- amorphous In-Ga-Zn-O (In:Ga:Zn = 3:2:1), Ga atom (bonded to 4 O; 2.76 Å from the defect) at an O vacancy (charge +2; the missing O was bonded to 3 In and 1 Ga; nearest metals In at 2.1 Å, In at 2.5 Å, In at 2.5 Å, Ga at 2.8 Å and Ga at 3.7 Å): LAK on r²SCAN geometries (remark: such values missed their lab check; a learned potential made the glass) nuclear quadrupole coupling constant C_Q of ⁷¹Ga -26.2 MHz
- a-HfO2 (6.7 OH/nm²), reaction [C6H5N]H* + HfCp(NMe2)3 → [C6H5N]Hf(C5H5)(NMe2)2* + HNMe2 (HfCp(NMe2)3 = (cyclopentadienyl)tris(dimethylamido)hafnium) at a full inhibitor layer of aniline (bound by aniline + OH* → C6H6N* + H2O; 4.2 per nm²), less one molecule per cell,, in-plane cell area 1.19 nm²: r²SCAN+rVV10 (remark: not checked against measurements; one patch of a glass that a learned potential made; the separated products may be too high) net reaction energy with reactants and products at infinite separation 0.07 eV